DFT results

| formula | symmetry | case | method | remark | result |
|---|---|---|---|---|---|
| rhombohedral Ge₃Ni₂O₈ | R-3m | temperature: 300 | Boltzmann equation in r²SCAN+U | without scattering by spins | mean lattice thermal conductivity in r2SCAN+U at 300 K 14.6 W/(m K); lattice thermal conductivity in its worst direction at 300 K by the Boltzmann equation in r2SCAN+U 7.97 W/(m K); ratio of the best direction's lattice thermal conductivity to the worst's at 300 K by the Boltzmann equation in r2SCAN+U 2.24 |
| rhombohedral AlLiNi₃O₈ | R-3m | temperature: 300 | Boltzmann equation in r²SCAN+U | - | mean lattice thermal conductivity in r2SCAN+U at 300 K 32.9 W/(m K); lattice thermal conductivity in its worst direction at 300 K by the Boltzmann equation in r2SCAN+U 28.87 W/(m K); ratio of the best direction's lattice thermal conductivity to the worst's at 300 K by the Boltzmann equation in r2SCAN+U 1.21; mean width of the phonons, as a share of their frequency, at 300 K by the Boltzmann equation in r2SCAN+U 0.90 %; share of the lattice thermal conductivity that is tunnelling between modes at 300 K by the Boltzmann equation in r2SCAN+U 1.09 % |